Simulation summary

non-crystalline SiO2 with 4.1 surface OH groups per square nanometer, reaction O-H* + Ru(EtCp)2 → O-Ru(EtCp)* + EtCpH (Ru(EtCp)2 = bis(ethylcyclopentadienyl)ruthenium) at a full inhibitor layer of pivalic acid (bound by tBuCOOH + OH* → C5H9O2* + H2O; 2.8 per nm²), less one molecule per cell,, 1.45 nm² cell, gas at 10 Pa / transition-state theory on optB88-vdW//r2SCAN+rVV10 (remark: not checked against measurements; an unconfirmed saddle; one patch of a glass that a learned potential made; the slab has a lower form; with estimated vibrations) / decadic logarithm of the reaction probability per incident molecule at 250 °C -15.2
hydroxylated monoclinic ZrO2(-111) with 4.5 bridging OH nm⁻², reaction [C2H5O]* + MoCl5 → Cl* + [C2H5O]MoCl4 at a full inhibitor layer of ethanol (bound by EtOH + OH* → C2H5O* + H2O; 4.5 per nm²), less one molecule per cell,, 1.33 nm² cell, gas at 10 Pa / transition-state theory on r2SCAN+rVV10 (remark: not checked against measurements; no saddle was found; the products lie above the transition state; with estimated vibrations) / decadic logarithm of the reaction probability per incident molecule at 400 °C 0.0
disordered RuO2 layer on Ru(0001), with 3.8 OH per nm² (a model of ruthenium's native oxide), reaction O-H* + MoO2Br2 → O-MoO2Br* + HBr, 1.57 nm² cell, gas at 10 Pa / transition-state theory on r2SCAN+rVV10 (remark: this method missed its lab check on sticking probabilities; one patch of a glass that a learned potential made) / decadic logarithm of the reaction probability per incident molecule at 250 °C 0.0
wurtzite CoO(0001) with 5.7 bridging OH per nm² (a model of native cobalt oxide), reaction O-H* + HfCp(NMe2)3 → O-Hf(C5H5)(NMe2)2* + HNMe2 (HfCp(NMe2)3 = (cyclopentadienyl)tris(dimethylamido)hafnium), 1.40 nm² cell, gas at 10 Pa / transition-state theory on r2SCAN+rVV10 (remark: this method missed its lab check on sticking probabilities; an upper limit; no saddle was found) / decadic logarithm of the reaction probability per incident molecule at 250 °C 0.0
clean W(110), reaction Mo(C6H6)2 → C12H11Mo* + H* (by C-H scission) at a full inhibitor layer of aniline (bound by aniline → C6H6N* + ½ H2; 2.7 per nm²), less one molecule per cell,, 1.48 nm² cell, gas at 10 Pa / transition-state theory on r2SCAN+rVV10 (remark: not checked against measurements; a spectator ligand has slipped on or left its metal; a structure isn't fully relaxed; an unconfirmed saddle; other bonds change too; with estimated vibrations) / decadic logarithm of the reaction probability per incident molecule at 250 °C 0.0
uncovered cubic TaN(100) in a distorted form, reaction [C2H3O2]* + Ta(NMe2)5 → NMe2* + [C2H3O2]Ta(NMe2)4* (Ta(NMe2)5 = pentakis(dimethylamido)tantalum) at a full inhibitor layer of acetic acid (bound by AcOH → C2H3O2* + ½ H2; 5.2 per nm²), 1.54 nm² cell, gas at 10 Pa / transition-state theory on rev-vdW-DF2//r2SCAN+rVV10 (remark: not checked against measurements; a structure isn't fully relaxed; from a constrained structure, not a true saddle; the ideal slab's distortion is peculiar to this cell; with estimated vibrations) / decadic logarithm of the reaction probability per incident molecule at 250 °C -48.1
non-crystalline HfO2 with 6.7 surface OH groups per square nanometer, reaction O-H* + Hf(NMe2)4 → O-Hf(NMe2)3* + HNMe2 (Hf(NMe2)4 = tetrakis(dimethylamido)hafnium) at a full inhibitor layer of 1,2-ethanedithiol (bound by ethanedithiol + OH* → C2H5S2* + H2O; 3.3 per nm²), less one molecule per cell,, 1.19 nm² cell, gas at 10 Pa / transition-state theory on rev-vdW-DF2//r2SCAN+rVV10 (remark: not checked against measurements; from a constrained structure, not a true saddle; one patch of a glass that a learned potential made; with estimated vibrations) / decadic logarithm of the reaction probability per incident molecule at 250 °C -1.7
clean Mo(110), reaction AlCl3 → AlCl2* + Cl* at a full inhibitor layer of (dimethylamino)trimethylsilane (bound by SiMe3(NMe2) → SiC5H14N* + ½ H2; 2.0 per nm²), 1.54 nm² cell, gas at 10 Pa / transition-state theory on r2SCAN+rVV10 (remark: not checked against measurements; a higher saddle may lie on the way; the inhibitors move aside, over an unknown barrier; with estimated vibrations) / decadic logarithm of the reaction probability per incident molecule at 250 °C 0.0
non-crystalline Al2O3 with 7.2 surface OH groups per square nanometer, reaction O-H* + SiHCl3 → O-SiHCl2* + HCl, 1.11 nm² cell, gas at 10 Pa / transition-state theory on ωB97M-V//r2SCAN+rVV10 (remark: r2SCAN+rVV10 missed its lab check on sticking probabilities; a lower path may exist; an adduct forms first, over the path's highest saddle; one patch of a glass that a learned potential made; other bonds change too; the slab has a lower form) / decadic logarithm of the reaction probability per incident molecule at 250 °C -1.0
clean TiN(100) surface, reaction Ru(tmm)(CO)3 → Ru(tmm)(CO)2* + CO* (Ru(tmm)(CO)3 = tricarbonyl(trimethylenemethane)ruthenium) at a full inhibitor layer of butanoic acid (bound by nPrCOOH → C4H7O2* + ½ H2; 5.6 per nm²), less one molecule per cell,, 1.78 nm² cell, gas at 10 Pa / transition-state theory on optB88-vdW//r2SCAN+rVV10 (remark: not checked against measurements; a higher saddle may lie on the way; from a constrained structure, not a true saddle; with estimated vibrations) / decadic logarithm of the reaction probability per incident molecule at 250 °C -26.4
clean Pt(111), reaction Hf(NMe2)4 → C8H23HfN4* + H* (by C-H scission; Hf(NMe2)4 = tetrakis(dimethylamido)hafnium) at a full inhibitor layer of pyridine (bound by pyridine → C5H4N* + ½ H2; 4.2 per nm²), 1.67 nm² cell, gas at 10 Pa / transition-state theory on optB88-vdW//r2SCAN+rVV10 (remark: not checked against measurements; no saddle was found; the inhibitors move aside, over an unknown barrier; the products lie above the transition state; with estimated vibrations) / decadic logarithm of the reaction probability per incident molecule at 250 °C -15.6
hydroxylated rutile-type SnO2(110) with 4.7 μ1-OH and 4.7 μ2-OH per nm², reaction O-H* + Ru(EtCp)2 → O-Ru(EtCp)* + EtCpH (Ru(EtCp)2 = bis(ethylcyclopentadienyl)ruthenium), 1.29 nm² cell, gas at 10 Pa / transition-state theory on HSE06-D3(BJ)//r2SCAN+rVV10 (remark: r2SCAN+rVV10 missed its lab check on sticking probabilities; sensitive to the slab's thickness) / decadic logarithm of the reaction probability per incident molecule at 250 °C -18.8
Si(100)-(2×1) with one Si–NH2 and one Si–H per dimer and all Si–NH2 sites along the same edge of the row, reaction N-H* + MoCl5 → N-MoCl4* + HCl, 1.18 nm² cell, gas at 10 Pa / transition-state theory on rev-vdW-DF2//r2SCAN+rVV10 (remark: this method missed its lab check on sticking probabilities; a higher saddle may lie on the way; the saddle covers only part of the step; the saddle may be that of another motion) / decadic logarithm of the reaction probability per incident molecule at 250 °C 0.0
clean Ru(0001), reaction [C2H3O2]* + Ru(C6H6)(chd) → [C2H3O2]Ru(C6H6)* + chd (Ru(C6H6)(chd) = (benzene)(1,3-cyclohexadiene)ruthenium) at a full inhibitor layer of acetic acid (bound by AcOH → C2H3O2* + ½ H2; 7.6 per nm²), 1.57 nm² cell, gas at 10 Pa / transition-state theory on optB88-vdW//r2SCAN+rVV10 (remark: not checked against measurements; from a constrained structure, not a true saddle; the true top may be higher; with estimated vibrations) / decadic logarithm of the reaction probability per incident molecule at 250 °C -27.4
non-crystalline TiO2 with 4.1 surface OH groups per square nanometer, reaction O-H* + HfCl4 → O-HfCl3* + HCl at a full inhibitor layer of trimethoxy(propyl)silane (bound by Si(nPr)(OMe)3 + H* → SiC5H13O2* + CH4O; 2.0 per nm²), 1.46 nm² cell, gas at 10 Pa / transition-state theory on optB88-vdW//r2SCAN+rVV10 (remark: not checked against measurements; from a constrained structure, not a true saddle; one patch of a glass that a learned potential made; the rate leaves out the wait in a deeper state, so may be far too fast; the top may be a constrained point on the way into the layer; with estimated vibrations) / decadic logarithm of the reaction probability per incident molecule at 250 °C -0.1
amorphous MoO3 with 4.1 OH per nm² (a model of molybdenum's native oxide), carrying the product of Ru(cymene)(chd) → Ru(cymene)* + chd, reaction Ru(cymene)* + H2 → Ru(H2)* + cymene, 1.46 nm² cell, gas at 10 Pa / transition-state theory on optB88-vdW//r2SCAN+rVV10 (remark: not checked against measurements; a lower path may exist; from a constrained structure, not a true saddle; one patch of a glass that a learned potential made; the precursor's own reaction is doubtful; with estimated vibrations) / decadic logarithm of the reaction probability per incident molecule at 250 °C -11.2